Calculated properties

At the DD-RSH-CAM level, Al on Ge's site in α-quartz GeO2 in P3121 (remark: this method missed its lab check on levels) shows a classical barrier to nonradiative capture (electron capture at charge 0) of 1.57 eV.
According to LAK with a full core hole on r2SCAN geometries, an O atom (neighbours Ga at 1.86 Å (which has 5 O), Ga at 1.86 Å (5 O), Ga at 2.05 Å (6 O)) in amorphous In-Ga-Zn oxide (In:Ga:Zn = 1:3:2) (defect-free, quenched sample 5, 1 eV broadening, energy scale calibrated to ZnO's measured peak) (remark: such values missed their lab check; a learned potential made the glass) has an onset of the O K-edge absorption (where the cross-section reaches 0.25 Mb) of 531.82 eV, a centroid of the O K-edge absorption (over 528 to 548 eV) of 538.96 eV, a peak energy of the O K-edge absorption (1st of 2 peaks) of 533.9 eV and a peak energy of the O K-edge absorption (2nd of 2 peaks) of 540.0 eV.
At the HSE06-D3(BJ) on r2SCAN+rVV10 geometries level, one H2 molecule on free-standing monolayer 1H-MoS2 with a vacancy of one Mo and three of its S neighbours (cut from the upper face) (remark: r2SCAN+rVV10 missed its lab check on the few such cases measured; the defect has reconstructed, with an atom moved to another site) shows an adsorption energy (in its physisorption well on the upper side, negative if bound) of -0.112 eV.
According to rev-vdW-DF2//r2SCAN+rVV10, 4H-SiC(0001̄) terminated by one H per top-layer C atom, after adsorption of 4.1 HCl nm⁻² (0.98 nm² slab cell) (remark: a rebuilt layer, which a real surface needn't reach; on the hexagonally stacked one of this polytype's two terraces; r2SCAN+rVV10 missed its lab check on level shifts) has a shift of the vacuum level from the unmodified surface (against the potential deep in the slab) of 1.30 eV.
According to r2SCAN+rVV10, GaN(0001) with OH on three of every four top Ga atoms and H₂O on the fourth, with adsorbed SF₆ (not dissociated, surface concentration 0.95E14 cm-2) (remark: the slab has an unscreened polarization field; the surface is metastable, as it has a lower form) has a deformation energy of the surface of 0.00 eV, a deformation energy of the adsorbate of 0.00 eV, an interaction energy of the deformed adsorbate and surface of -0.24 eV and a nonlocal dispersion term of the adsorption energy of -0.18 eV.
According to DFT (r2SCAN), the Clᵢ defect in Ti₂N in P4₂/mnm, #136 (energetically preferred kick-out site, Cl on the N site with the N atom pushed off-lattice, Cl coordinated by 6 Ti) (remark: rough, from a coarse k-mesh) has a relaxation volume of 14.1 Å³.
According to HSE06-D3(BJ)//r2SCAN+rVV10, the etch step (*N)SiF3 + SF4(g) → *N(SF3) + SiF4(g) (SF4 breaking the last Si-N back bond; once the site has reacted with 2 HF; the site also has a dative bond) on β-Si3N4(0001) with 6.0 NH2 and 6.0 NH per nm² (1.50 nm² cell) (remark: r2SCAN+rVV10 missed its lab check on barriers; a higher saddle may lie on the way; other bonds change too; the reference surface relaxed to a lower form; the saddle covers only a later part of the step) has an activation barrier (from the adsorbed state) of 1.89 eV and a transition-state energy (relative to the separated reactants) of 1.42 eV.
According to HSE06 (relaxed in HSE06), interstitial hydrogen in amorphous gallium tin oxide (Ga:Sn = 1:1) (averaged over sites, EF = CBM, ½H₂ reference) (remark: a learned potential made the glass; not checked against measurements) has a formation energy (charge +1) of -0.81 eV and a formation energy (charge -1, counting only the hydride at -1) of 1.15 eV.
At the PBEsol on r2SCAN geometries level, interstitial Ga in amorphous Ru₅₀Ti₅₀ (largest-void insertion with ionic relaxation, mean of the per-site values) (remark: the same calculation in r2SCAN missed its lab check; a learned potential made the glass; single hops understate the barrier to diffusion) shows a barrier of the easiest single hop of 1.29 eV.
At the PBEsol on HSE06 geometries level, the Mn_Zr defect in monoclinic ZrO₂ in P2₁/c, #14 (charge 0, spin 3/2, about C1 symmetry, nucleus: Zr with 7 O at 2.04 to 2.26 Å, 3.12 Å from the atom with the most spin) shows a net spin on the atom (in its Voronoi cell) of 0.006 electrons.
According to HSE06 (partly with r2SCAN force constants) + T-matrix, the O vacancy in β-Ga₂O₃ (four-coordinate oxygen site, q = 0) (remark: not checked against measurements; a lower structure may have been missed; this charge state may not be the stable one) has a lowest resonant phonon-scattering frequency (sharp or broad, from the scattering phase shifts) of 2.3 THz.
According to hybrid DFT (HSE06), Ba on Hf's site next to Sn on Hf's site in monoclinic HfO2 in P21/c (in its lowest form at each charge) (remark: not checked against measurements) has a relaxation volume (charge -2, Fermi level at the valence band top) of 21.7 Å³, a relaxation volume (charge -2, Fermi level at the conduction band bottom) of 21.6 Å³, a slope of the formation energy with tensile biaxial strain in the (001) plane (charge -2, Fermi level at the valence band top) of -397 meV/% and a slope of the formation energy with tensile strain under uniaxial stress along [100] (charge -2, Fermi level at the valence band top) of -207 meV/%.
According to HSE06 on r2SCAN geometries, a Ga atom (bonded to 5 O; 2.85 Å from the defect) at an O vacancy holding two H (charge +2; as one H on metal and a hydroxyl; the missing O was bonded to 2 Ga and 1 Zn; nearest metals Ga at 1.8 Å, Zn at 1.9 Å, Ga at 2.8 Å, Ga at 3.2 Å and In at 3.5 Å) in amorphous In-Ga-Zn oxide (In:Ga:Zn = 10:1:1) (remark: such values missed their lab check; a learned potential made the glass) has a quadrupole coupling C_Q of ⁷¹Ga of 24.3 MHz.
At the DFT-PBEsol level, the band of the O-H stretch of OH bonded to Si (one mode per cell) at the reacting site before the step O-H* + O-MoO2Cl* → (O)2MoO2* + HCl (earlier: MoO2Cl2 binds at O-H and loses Cl as HCl) on OH/H-terminated Si(100)-(2×1) (one of each per dimer, all OH on the same side of the dimer row) (1.2 nm² per periodic cell) (remark: another conformer than in r2SCAN+rVV10) shows a harmonic wavenumber of 3690 cm-1.
According to RPBE//rev-vdW-DF2, the reaction Pt(CH3)3(Cp)* → Pt(CH3)2(Cp)* + CH3* on Si-terminated PtSi(011) (axes b < a < c) precovered with 3.8 CH3 per nm² (slab cell with a surface area of 1.58 nm²) (remark: the saddle is mainly another motion than the bond's breaking; the reactant is unbound in this method, so this means little) has an activation barrier from the adsorbed reactant of 0.85 eV.
At the ωB97M-V//ωB97X-D3(BJ) level, gaseous CoCp(C2Me2) (name: (2-butyne)(cyclopentadienyl)cobalt) shows a Co 3d share of the extra electron's orbital in the relaxed anion of 92 %, a C 2p share of the extra electron's orbital in the relaxed anion of 6 % and a root-mean-square radius of the extra electron's orbital in the relaxed anion of 1.0 Å.